Calculated properties

When SrLaZrTaO$_{4}$N$_{2}$ (Pc, no. 7) is calculated with HSE06 hybrid DFT, the electronic contribution to the dielectric constant is 5.57, the lowest optical phonon frequency at Γ is 59 cm^-1 and the highest phonon frequency at Γ with the non-analytical term correction is 965 cm^-1.